First-principles data

[r2SCAN+rVV10] Al3O3N glass, one H2 molecule, static, min.-energy site, 1 cell, d(center–nearest atom) = 2.11 Å in pristine glass, min. contact d(H···Al) = 2.10 Å (remark: a learned potential made the glass; for the intact gas, which may also react with the glass): harmonic wavenumber of the guest with the glass held still (highest mode) = 4280 cm-1, harmonic wavenumber of the guest with the glass held still (2nd highest mode) = 850 cm-1, harmonic wavenumber of the guest with the glass held still (3rd highest mode) = 720 cm-1, harmonic wavenumber of the guest with the glass held still (4th highest mode) = 640 cm-1, harmonic wavenumber of the guest with the glass held still (5th highest mode) = 410 cm-1, harmonic wavenumber of the guest with the glass held still (6th highest mode) = 320 cm-1
[r2SCAN+rVV10] low-k organosilicate glass (SiCOH) with a 1:1 CH3:Si ratio (Si22C22O33H66 supercell), one Ar atom, static, min.-energy site, 1 cell, d(center–nearest atom) = 2.24 Å in pristine glass, min. contact d(Ar···H) = 2.85 Å (remark: the glass is a bond-switching model): harmonic wavenumber of the guest with the glass held still (highest mode) = 70 cm-1, harmonic wavenumber of the guest with the glass held still (2nd highest mode) = 60 cm-1
[r2SCAN+rVV10] porous carbon-doped oxide (SiCOH) with a methyl-to-silicon ratio of 2:3 (Si27C18O45H54 supercell), one N2 molecule, guest at the saddle point, in the migration bottleneck of one glass model, centred 2.82 Å from the nearest atom before gas insertion, tightest contact N to H 2.87 Å (remark: the glass is a bond-switching model; a lower path may be missing; the top is approximate, as no saddle converged): harmonic wavenumber of the guest with the glass held still (highest mode) = 2500 cm-1, harmonic wavenumber of the guest with the glass held still (2nd highest mode) = 80 cm-1, harmonic wavenumber of the guest with the glass held still (3rd highest mode) = 60 cm-1, harmonic wavenumber of the guest with the glass held still (4th highest mode) = 40 cm-1
[r2SCAN+rVV10] Si28B24N54C8H10 model of amorphous SiBCN with 8 at.% hydrogen, one CO2 molecule, static, min.-energy site, 1 cell, d(center–nearest atom) = 3.12 Å in pristine glass, min. contact d(O···H) = 2.53 Å (remark: the glass is a bond-switching model; for the intact gas, which may also react with the glass): harmonic wavenumber of the guest with the glass held still (7th highest mode) = 80 cm-1, harmonic wavenumber of the guest with the glass held still (8th highest mode) = 50 cm-1, harmonic wavenumber of the guest with the glass held still (9th highest mode) = 50 cm-1
[r2SCAN+rVV10] Si4O5N2 glass, one Ar atom, static, min.-energy site, 1 cell, d(center–nearest atom) = 2.85 Å in pristine glass, min. contact d(Ar···O) = 2.94 Å (remark: a learned potential made the glass): harmonic wavenumber of the guest with the glass held still (highest mode) = 140 cm-1, harmonic wavenumber of the guest with the glass held still (2nd highest mode) = 90 cm-1, harmonic wavenumber of the guest with the glass held still (3rd highest mode) = 60 cm-1
[r2SCAN+rVV10] SiO2 glass, one HF molecule, guest at the saddle point in one glass model's migration bottleneck, inside a ring with 10 Si and 10 O members, centred 2.34 Å from the nearest atom before gas insertion, tightest contact H to O 1.68 Å (remark: a learned potential made the glass): harmonic wavenumber of the guest with the glass held still (highest mode) = 3640 cm-1, harmonic wavenumber of the guest with the glass held still (2nd highest mode) = 770 cm-1, harmonic wavenumber of the guest with the glass held still (3rd highest mode) = 550 cm-1, harmonic wavenumber of the guest with the glass held still (4th highest mode) = 230 cm-1, harmonic wavenumber of the guest with the glass held still (5th highest mode) = 130 cm-1
[r2SCAN+rVV10] a-Si:H with C_H = 10 at.% (simulation cell: H12Si108), one HCl molecule, at one cell's bottleneck, in a ring of 16 Si atoms, centred 1.29 Å from the nearest atom of the undisturbed glass, closest contact H to H 1.34 Å, at the transition state (remark: a learned potential made the glass; for the intact gas, which may also react with the glass): harmonic wavenumber of the guest with the glass held still (highest mode) = 2350 cm-1, harmonic wavenumber of the guest with the glass held still (2nd highest mode) = 660 cm-1, harmonic wavenumber of the guest with the glass held still (3rd highest mode) = 410 cm-1, harmonic wavenumber of the guest with the glass held still (4th highest mode) = 240 cm-1, harmonic wavenumber of the guest with the glass held still (5th highest mode) = 180 cm-1
[r2SCAN+rVV10] GeS2 glass, one H2 molecule, guest at the saddle point in one glass model's migration bottleneck, inside a ring with 9 Ge and 8 S members, centred 2.37 Å from the nearest atom before gas insertion, tightest contact H to S 2.49 Å (remark: a learned potential made the glass; the top is approximate, as no saddle converged): harmonic wavenumber of the guest with the glass held still (highest mode) = 4330 cm-1, harmonic wavenumber of the guest with the glass held still (2nd highest mode) = 570 cm-1, harmonic wavenumber of the guest with the glass held still (3rd highest mode) = 280 cm-1, harmonic wavenumber of the guest with the glass held still (4th highest mode) = 270 cm-1, harmonic wavenumber of the guest with the glass held still (5th highest mode) = 220 cm-1
[r2SCAN+rVV10] HfO2 glass, one Ar atom, static, min.-energy site, 1 cell, d(center–nearest atom) = 2.48 Å in pristine glass, min. contact d(Ar···O) = 2.66 Å (remark: a learned potential made the glass): harmonic wavenumber of the guest with the glass held still (highest mode) = 230 cm-1, harmonic wavenumber of the guest with the glass held still (2nd highest mode) = 170 cm-1, harmonic wavenumber of the guest with the glass held still (3rd highest mode) = 120 cm-1
[r2SCAN+rVV10] Si42C10O64 model of amorphous silicon oxycarbide containing 9 at.% carbon and no hydrogen, one Ar atom, guest at the saddle point in one glass model's migration bottleneck, inside a ring with 7 Si and 7 O members, centred 2.26 Å from the nearest atom before gas insertion, tightest contact Ar to O 2.60 Å (remark: the glass is a bond-switching model): harmonic wavenumber of the guest with the glass held still (highest mode) = 250 cm-1, harmonic wavenumber of the guest with the glass held still (2nd highest mode) = 170 cm-1
[r2SCAN+rVV10] Nb2O5 glass, one Ar atom, static, min.-energy site, 1 cell, d(center–nearest atom) = 2.72 Å in pristine glass, min. contact d(Ar···O) = 2.87 Å (remark: a learned potential made the glass): harmonic wavenumber of the guest with the glass held still (highest mode) = 160 cm-1, harmonic wavenumber of the guest with the glass held still (2nd highest mode) = 130 cm-1, harmonic wavenumber of the guest with the glass held still (3rd highest mode) = 90 cm-1
[r2SCAN+rVV10] HfSiO4 glass, one He atom, transition-state structure in a ring of 3 Hf, 4 Si and 7 O atoms at the bottleneck of a single cell, with a closest contact of 2.16 Å (He–O), centered 1.92 Å from the nearest atom in the unperturbed amorphous network (remark: a learned potential made the glass): harmonic wavenumber of the guest with the glass held still (highest mode) = 660 cm-1, harmonic wavenumber of the guest with the glass held still (2nd highest mode) = 420 cm-1
[r2SCAN+rVV10] organosilicate glass (SiCOH) with 25% of its bridges as Si-CH2-Si (Si32C16O48H32 model), one Cl2 molecule, static, min.-energy site, 1 cell, d(center–nearest atom) = 2.44 Å in pristine glass, min. contact d(Cl···H) = 2.62 Å (remark: the glass is a bond-switching model; for the intact gas, which may also react with the glass): harmonic wavenumber of the guest with the glass held still (highest mode) = 520 cm-1, harmonic wavenumber of the guest with the glass held still (2nd highest mode) = 130 cm-1, harmonic wavenumber of the guest with the glass held still (3rd highest mode) = 120 cm-1, harmonic wavenumber of the guest with the glass held still (4th highest mode) = 80 cm-1, harmonic wavenumber of the guest with the glass held still (5th highest mode) = 70 cm-1, harmonic wavenumber of the guest with the glass held still (6th highest mode) = 40 cm-1
[r2SCAN+rVV10] Si30C10O55H30 model of organosilicate glass (SiCOH) with a methyl-to-silicon ratio of 1:3, one He atom, guest at the saddle point, in the migration bottleneck of one glass model, centred 2.08 Å from the nearest atom before gas insertion, tightest contact He to H 2.19 Å (remark: the glass is a bond-switching model): harmonic wavenumber of the guest with the glass held still (highest mode) = 210 cm-1, harmonic wavenumber of the guest with the glass held still (2nd highest mode) = 110 cm-1
[r2SCAN+rVV10] hydrogenated amorphous silicon nitride (SiN:H) with 20% H (modelled as Si44N62H26), one He atom, at one cell's bottleneck, in a ring of 10 Si and 10 N atoms, centred 1.69 Å from the nearest atom of the undisturbed glass, closest contact He to H 1.94 Å, at the transition state (remark: the glass is a bond-switching model): harmonic wavenumber of the guest with the glass held still (highest mode) = 500 cm-1, harmonic wavenumber of the guest with the glass held still (2nd highest mode) = 210 cm-1
[r2SCAN+rVV10] hydrogenated amorphous carbon (a-C:H) with 36% H (modelled as C96H54), one HCl molecule, at one cell's lowest site, centred 2.35 Å from the nearest atom of the undisturbed glass, closest contact H to H 2.25 Å, at rest (remark: the glass is a bond-switching model; for the intact gas, which may also react with the glass): harmonic wavenumber of the guest with the glass held still (highest mode) = 2400 cm-1, harmonic wavenumber of the guest with the glass held still (2nd highest mode) = 600 cm-1, harmonic wavenumber of the guest with the glass held still (3rd highest mode) = 430 cm-1, harmonic wavenumber of the guest with the glass held still (4th highest mode) = 170 cm-1, harmonic wavenumber of the guest with the glass held still (5th highest mode) = 130 cm-1, harmonic wavenumber of the guest with the glass held still (6th highest mode) = 70 cm-1
[r2SCAN+rVV10] a-SiCN:H (21 at.% H, Si46N32C26H28), one HF molecule, transition state at the bottleneck of one cell, ring of 9 Si, 4 C and 5 N atoms, centered 1.35 Å from the nearest atom of the unperturbed glass, shortest contact H–H 1.80 Å (remark: the glass is a bond-switching model; for the intact gas, which may also react with the glass): harmonic wavenumber of the guest with the glass held still (highest mode) = 3370 cm-1, harmonic wavenumber of the guest with the glass held still (2nd highest mode) = 740 cm-1, harmonic wavenumber of the guest with the glass held still (3rd highest mode) = 600 cm-1, harmonic wavenumber of the guest with the glass held still (4th highest mode) = 290 cm-1, harmonic wavenumber of the guest with the glass held still (5th highest mode) = 260 cm-1
[r2SCAN+rVV10] amorphous SiO2 network averaging 1/6 OH group per Si atom (model stoichiometry Si36O75H6), one H2O molecule, guest at the saddle point in one glass model's migration bottleneck, inside a ring with 7 Si and 7 O members, centred 2.04 Å from the nearest atom before gas insertion, tightest contact H to O 1.97 Å (remark: the glass is a bond-switching model): harmonic wavenumber of the guest with the glass held still (7th highest mode) = 290 cm-1, harmonic wavenumber of the guest with the glass held still (8th highest mode) = 180 cm-1
[r2SCAN+rVV10] Si40O40N18C10H14 model of amorphous SiOCN with 11 at.% hydrogen, one Xe atom, static, min.-energy site, 1 cell, d(center–nearest atom) = 2.95 Å in pristine glass, min. contact d(Xe···H) = 2.97 Å (remark: the glass is a bond-switching model): harmonic wavenumber of the guest with the glass held still (highest mode) = 40 cm-1, harmonic wavenumber of the guest with the glass held still (2nd highest mode) = 30 cm-1, harmonic wavenumber of the guest with the glass held still (3rd highest mode) = 10 cm-1
[r2SCAN+rVV10] B- and P-doped silica glass with B:P:Si = 3:2:14 (simulated as Si28B6P4O75), one NO molecule, at the saddle point in the ring of 5 Si, 3 B, 2 P and 10 O atoms forming one cell's bottleneck, centered 1.93 Å from the closest atom of the undeformed glass, with a closest contact of 2.33 Å between N and O (remark: the glass is a bond-switching model; the search can miss sites where the gas takes an electron or reacts): harmonic wavenumber of the guest with the glass held still (highest mode) = 1900 cm-1, harmonic wavenumber of the guest with the glass held still (2nd highest mode) = 310 cm-1, harmonic wavenumber of the guest with the glass held still (3rd highest mode) = 260 cm-1, harmonic wavenumber of the guest with the glass held still (4th highest mode) = 160 cm-1, harmonic wavenumber of the guest with the glass held still (5th highest mode) = 140 cm-1
[r2SCAN+rVV10] phosphosilicate glass with one P to eight Si (modelled as Si32P4O74), one Cl2 molecule, at one cell's bottleneck, centred 1.71 Å from the nearest atom of the undisturbed glass, closest contact Cl to O 2.73 Å, at the transition state (remark: the glass is a bond-switching model; the gas only turns or shifts at the saddle): harmonic wavenumber of the guest with the glass held still (highest mode) = 550 cm-1, harmonic wavenumber of the guest with the glass held still (2nd highest mode) = 220 cm-1, harmonic wavenumber of the guest with the glass held still (3rd highest mode) = 200 cm-1, harmonic wavenumber of the guest with the glass held still (4th highest mode) = 180 cm-1, harmonic wavenumber of the guest with the glass held still (5th highest mode) = 110 cm-1
[r2SCAN+rVV10] Ga2O3 glass, one H2 molecule, guest at the saddle point in one glass model's migration bottleneck, inside a ring with 4 Ga and 4 O members, centred 1.56 Å from the nearest atom before gas insertion, tightest contact H to O 1.94 Å (remark: a learned potential made the glass; for the intact gas, which may also react with the glass): harmonic wavenumber of the guest with the glass held still (highest mode) = 4400 cm-1, harmonic wavenumber of the guest with the glass held still (2nd highest mode) = 1090 cm-1, harmonic wavenumber of the guest with the glass held still (3rd highest mode) = 760 cm-1, harmonic wavenumber of the guest with the glass held still (4th highest mode) = 600 cm-1, harmonic wavenumber of the guest with the glass held still (5th highest mode) = 380 cm-1
[r2SCAN+rVV10] Al2O3 glass, one N2 molecule, transition state at the bottleneck of one cell, ring of 5 Al and 5 O atoms, centered 0.79 Å from the nearest atom of the unperturbed glass, shortest N–Al distance 2.18 Å (remark: a learned potential made the glass; bonds of the glass change; for the intact gas, which may also react with the glass; a lower path may be missing): harmonic wavenumber of the guest with the glass held still (highest mode) = 2280 cm-1, harmonic wavenumber of the guest with the glass held still (2nd highest mode) = 420 cm-1, harmonic wavenumber of the guest with the glass held still (3rd highest mode) = 380 cm-1, harmonic wavenumber of the guest with the glass held still (4th highest mode) = 300 cm-1, harmonic wavenumber of the guest with the glass held still (5th highest mode) = 260 cm-1